DFT results

With r2SCAN+D3(BJ), we obtain for the point defect Cd_Zn in chalcopyrite ZnSnAs2 (substituted fraction x = 1/8) a substitution energy of 0.37 eV.
Calculations on Cl substituting for P in zinc-blende GaP [F-43m] (1 in 16) with r²SCAN yield a substitution energy of 2.44 eV.